Calculated properties

ZnSiN2 in R3m, on the lattice of ZnGeN2 by PBEsol -> ⟨d_NN⟩ 1.821 Å, ⟨d_NN⟩ (Si site, 4-fold coordination) 1.878 Å
wurtz-stannite Cu2MgSiSe4, -1.5% uniaxial strain along [100] by LDA -> directionally averaged hole effective mass (harmonic mean) 0.335 m₀
TiKRbCl6 in F-43m, +1% uniaxial strain along [001], other dimensions held by GW (G₀W₀@PBEsol) -> theoretical E_g^dir 4.728 eV
PtMo2 in R32 by MACE-MPA-0 (machine-learned potential) -> Voigt–Reuss–Hill shear modulus 85.17 GPa, E_VRH 229.5 GPa, c11 359.6 GPa, c12 220.0 GPa, c13 166.2 GPa, c33 434.3 GPa
NiCoSi4 in P4/mmm, -2% uniaxial strain along [001] by GFN1-xTB (tight binding) -> E(ε) − E(0) 1.256 meV atom⁻¹, σ_uniaxial (tensile > 0) -1.552 GPa
wurtzite CdS, -0.75% biaxial strain in the (0001) plane by PBE -> lattice strain Δd/d_0 of the (0001) planes 0.654 %
ZnCuZr6 in Pm-3 by PBEsol -> atomic volume 20 Å3/atom
Hf3ZrC4 in Pm-3m by MACE-MPA-0 (machine-learned potential) -> compression modulus 283 GPa